First-principles data

r²SCAN+rVV10 predicts that ScHf₂Ru₃Si₃ (Amm2, #38) has a volumetric mass density of 9.48 g cm⁻³, a decomposition energy (negative if stable) of 0 meV/atom, an E_coh of 6.79 eV atom⁻¹ and a total density of states (TDOS) at E_F of 0.25 per eV per atom.
r2SCAN gives MgBCH (P2/c) a volumetric mass density of 2.09 g cm⁻³, a decomposition energy (negative if stable) of 18 meV/atom and an E_coh of 4.69 eV atom⁻¹.
r2SCAN gives RuAsO₄ (Cmmm, #65) a volumetric mass density of 6.59 g cm⁻³, a decomposition energy (negative if stable) of 105 meV/atom, an E_coh of 4.53 eV atom⁻¹ and a total density of states (TDOS) at E_F of 0.11 per eV per atom.
r2SCAN gives NaMg₂In₄ (P4/mmm, #123) a volumetric mass density of 4.68 g cm⁻³, an E_coh of 2.12 eV atom⁻¹ and a total density of states (TDOS) at E_F of 0.431 per eV per atom.
r²SCAN+rVV10 gives PtBrCl2 (C2/m) a volumetric mass density of 5.88 g cm⁻³, a decomposition energy (negative if stable) of 73 meV/atom and an E_coh of 3.02 eV atom⁻¹.
r2SCAN gives Na₃Ga₃S₄ (C2/m, #12) a volumetric mass density of 3.15 g cm⁻³, a decomposition energy (negative if stable) of 102 meV/atom and an E_coh of 3.32 eV atom⁻¹.
optB86b-vdW predicts that NO₂Cl (P2₁, #4) has a volumetric mass density of 1.92 g cm⁻³.
r2SCAN gives Zr₂Cu (I4/mcm, #140) a volumetric mass density of 7.16 g cm⁻³ and a total density of states (TDOS) at E_F of 1.253 per eV per atom.